Within DD-PBE0 on HSE06 geometries, the Mn-S pair (Mn_Ga–S_N) in wurtzite GaN (charge +1, spin 2, about Cs symmetry, nucleus: Ga with 4 N at 1.93 to 1.96 Å, 3.28 Å from the atom with the most spin, mean of 2 alike) is found to have a ⁶⁹Ga quadrupolar coupling constant CQ of -5.92 MHz and an integrated spin magnetization in the atom's Voronoi volume of 0.011 electrons.